N_O-H complex near the a-Al2O3/a-InGaZnO4 interface, 6.5 Å into the amorphous InGaZnO4 from interface 1
functional: r²SCAN
remark: one site in one model; includes a wider rearrangement of the stack; an unsure charge correction; its depth differs with its charge; the passivant doesn't stay bonded at the defect; not checked against measurements
E_b (positive if bound) vs. interstitial H 4.7 Å into amorphous InGaZnO4, E_F at the valence band maximum of amorphous InGaZnO4: -0.95 eV
E_b (positive if bound) vs. interstitial H 4.7 Å into amorphous InGaZnO4, E_F at mid-gap of amorphous InGaZnO4: -0.95 eV